Computed values

| formula | functional | remark | result |
|---|---|---|---|
| Fm-3m Pb(111) grown on R-3m RbSmO₂(0001) | r²SCAN+rVV10 | this method failed a lab check: work of separation | interface separation energy 0.271 J/m2 |
| Fm-3m Pd(100) grown on I4/mmm Ba₂HfS₄(001) | r²SCAN+rVV10 | this method failed a lab check: work of separation | interface separation energy 1.61 J/m2 |
| P63/mcm Hf5Al3N(10-11) on Fm-3m Au(110), fit 3 | r²SCAN+rVV10 | - | interface separation energy 3.80 J/m2; minimum atom–atom distance between film and substrate 2.50 Å; work function of Hf₅Al₃N minus that of Au -1.10 eV |
| F-43m Li₂AgSb(110) grown on Fddd InOF(011) | r²SCAN+rVV10 | - | interface separation energy 1.29 J/m2; minimum atom–atom distance between film and substrate 1.78 Å; interface dipole potential step ΔV -0.359 eV |
| Pm-3m VIr3(111) on Cmc21 Si2N2O(110) | r²SCAN+rVV10 | this method failed a lab check: work of separation | interface separation energy 2.69 J/m2 |
| I4/mmm Rb2HgO2(110) on Fm-3m CaF2(110) | r²SCAN+rVV10 | - | interface separation energy 0.819 J/m2; minimum atom–atom distance between film and substrate 2.36 Å; interface dipole potential step ΔV -0.493 eV |
| I222 Ag₂BaSnSe₄(001) grown on Pnma CaMnO₃(010) | r²SCAN+rVV10 | - | interface separation energy 1.00 J/m2; minimum atom–atom distance between film and substrate 2.39 Å; interface dipole potential step ΔV -1.22 eV |
| Im-3m Na(110) on Cmcm YSi(010) | r²SCAN+rVV10 | - | interface separation energy 0.707 J/m2; minimum atom–atom distance between film and substrate 3.30 Å; work function of Na minus that of YSi 0.429 eV |
| Pnma SrCO3(101) on Fm-3m SrO(100) | r²SCAN+rVV10 | - | interface separation energy 0.690 J/m2; minimum atom–atom distance between film and substrate 2.44 Å; interface dipole potential step ΔV 0.465 eV |
| C2/m Ga₂O₃(100) grown on I-42d AgAlS₂(101) | r²SCAN+rVV10 | - | interface separation energy 0.625 J/m2; minimum atom–atom distance between film and substrate 1.87 Å; interface dipole potential step ΔV -1.27 eV |
| Pm-3m BaZrO₃(100) grown on F-43m AlP(110) | r²SCAN+rVV10 | - | interface separation energy 1.03 J/m2; minimum atom–atom distance between film and substrate 1.75 Å; interface dipole potential step ΔV -1.93 eV |
| Pb(001) on top of HfO₂(100) (polar orthorhombic hafnia type) | r²SCAN+rVV10 | this method failed a lab check: a work of adhesion's change between two substrates | work of interfacial separation per unit area 0.380 J/m2; interfacial work of adhesion (bounded above by 2γ of the metal) 0.377 J/m2; contact angle θ 101 deg |
| Fm-3m LaSb(100) on I4/mmm TiGa3(101) | r²SCAN+rVV10 | - | interface separation energy 1.53 J/m2; minimum atom–atom distance between film and substrate 2.59 Å; work function of LaSb minus that of TiGa₃ -0.523 eV |
| Fm-3m Au(111) grown on R-3 ZnTiO₃(0001) | r²SCAN+rVV10 | this method failed a lab check: work of separation | interface separation energy 1.04 J/m2 |
| Im-3m Na(111) on R-3m As(0001) | r²SCAN+rVV10 | - | interface separation energy 0.622 J/m2; minimum atom–atom distance between film and substrate 3.03 Å; work function of Na minus that of As -1.81 eV |
| R-3m RbSmS2(10-14) on R-3m CdCN2(01-12) | r²SCAN+rVV10 | - | interface separation energy 0.563 J/m2; minimum atom–atom distance between film and substrate 2.46 Å; interface dipole potential step ΔV -0.242 eV |
| P-3m1 Ge₂Sb₂Te₅(0001) grown on F-43m CdSe(111)A | r²SCAN+rVV10 | - | interface separation energy 0.363 J/m2; minimum atom–atom distance between film and substrate 3.18 Å; interface dipole potential step ΔV -0.364 eV |
| I4/m Ga₂Te₅(100) grown on F-43m GaAs(111)B | r²SCAN+rVV10 | - | interface separation energy 0.872 J/m2; minimum atom–atom distance between film and substrate 2.59 Å; interface dipole potential step ΔV 0.146 eV |
| F-43m AlP(100) grown on C2/m AlNbO₄(001) | r²SCAN+rVV10 | - | interface separation energy 0.876 J/m2; minimum atom–atom distance between film and substrate 1.83 Å; interface dipole potential step ΔV 1.85 eV |
| P31c Si₃N₄(10-10) grown on P2₁3 ZrOS(110) | r²SCAN+rVV10 | - | interface separation energy 1.77 J/m2; minimum atom–atom distance between film and substrate 1.66 Å; interface dipole potential step ΔV -0.159 eV |
| Sb(0001) on top of Ta-terminated TaN(10−11) (tungsten carbide type) | r²SCAN+rVV10 | - | work of interfacial separation per unit area 1.95 J/m2; interfacial work of adhesion (bounded above by 2γ of the metal) 0.601 J/m2; contact angle θ 0 deg; interfacial distance 2.59 Å |
| Fm-3m NbN(100) grown on Im-3m Mo(100) | r²SCAN+rVV10 | - | interface separation energy 5.95 J/m2; minimum atom–atom distance between film and substrate 2.11 Å; work function of NbN minus that of Mo -0.616 eV |
| P4/mbm Hf3Si2(110) on F-43m AlSb(110) | r²SCAN+rVV10 | this method failed a lab check: work of separation | interface separation energy 2.41 J/m2 |
| Pm-3m ScAl₃(111) grown on P6₃/mmc Nb₄AlC₃(0001) | r²SCAN+rVV10 | - | interface separation energy 3.66 J/m2; minimum atom–atom distance between film and substrate 2.72 Å; work function of ScAl₃ minus that of Nb₄AlC₃ -0.198 eV |